| Crystal | Case | Method | Remark | Result |
|---|---|---|---|---|
| thermal ALD of RhAl on Al/Rh-terminated RhAl(110) from RhCp(CO)2, then AlH3(N(CH3)3) | doses: 10 Pa for 2 s then 100 Pa for 10 s, with 5 s purges | a mean-field microkinetic model on RPBE//rev-vdW-DF2 (worse than guessing on published processes) | this model missed its lab check; the model has no sink for the precursor's carbon, so any that stays limits growth; the cycles deposit an excess of the co-reactant's metal, off the film's composition, with solid C favoured; the co-reactant alone keeps depositing its own metal | net GPC (Rh, 300 °C) 2.5 atoms/nm² |
| thermal ALD of Rh on Rh(100) from [RhCl(PF3)2]2, then N2H4 | doses: 10 Pa for 2 s then 100 Pa for 10 s, with 5 s purges | a mean-field microkinetic model on r2SCAN+rVV10//rev-vdW-DF2 (worse than guessing on published processes) | this model missed its lab check; self-limited growth | net GPC (Rh, 100 °C) 13 atoms/nm²; net GPC (Rh, 200 °C) 2.6 atoms/nm²; net GPC (Rh, 400 °C) 1.0 atoms/nm² |